Q: What does PET-OMat-S (machine-learned potential) give for zinc-blende aluminum phosphide (under uniaxial strain of -1.5% in the [110] direction)?
A: The energy relative to the unstrained structure is 1.958 meV atom⁻¹ and the σ (uniaxial, tension positive) is -1.972 GPa.